Simulation summary

tetragonal BaCaF2Cl2 in P4mm, No. 99, under uniaxial strain of -1.6% in the [001] direction / HSE06@PBE / calculated band gap 6.55 eV
rhombohedral ScGaN2 in R-3m, No. 166 / PET-OMAD-S (machine-learned potential) / lowest optical phonon at the zone centre (negative if imaginary) 147.0 cm⁻¹
WC-type vanadium nitride, under uniaxial strain of +3% in the [1-100] direction, other dimensions fixed / PBEsol / density of states within about 0.2 eV of the Fermi level 0.170 states/eV per atom / energy relative to the unstrained cell 14.54 meV/atom / uniaxial stress, positive in tension 18.42 GPa
tetragonal Ca2CdSnS4 in P4/mmm, No. 123 / PET-OMAD-S (machine-learned potential) / volume 22.0 Å³/atom